Crystal  Symmetry  Method  Theoretical energy gap [eV]
HfSn2GeO8  Cmm2  evGW0@r²SCAN  4.1